Computed values

ZrNbCO (space group P4/mmm) by WC => formation energy -1.52 eV atom⁻¹
Nb-Ir compound NbIr3 (space group P63/mmc) by mBEEF => formation energy -0.68 eV atom⁻¹
MgHfZn4 (space group P6/mmm) by LDA => formation energy -0.24 eV atom⁻¹
L11-ordered AuCu by OFR2 (remark: doubtful: it includes the strain energy of another functional's geometry) => formation energy 0.03 eV atom⁻¹; vs lab value: AuCu (phase not stated): formation enthalpy -4.46 kcal/mol (298.15 K)
SrSiSn3 (space group Fmm2) by GGA-PBEsol => formation energy -0.21 eV atom⁻¹
molybdenum vanadium telluride MoVTe4 (space group P-6m2) by rMS-RPBEl (remark: doubtful: it includes the strain energy of another functional's geometry) => formation energy -0.32 eV atom⁻¹
ordered Na0.75Li0.25Cl0.5I0.5 (space group C2) by r²SCAN+D3(BJ) (remark: doubtful: it includes the strain energy of another functional's geometry) => formation energy -1.80 eV atom⁻¹
BaSr2Mg (space group Fm-3m) by SCAN => formation energy 0.05 eV atom⁻¹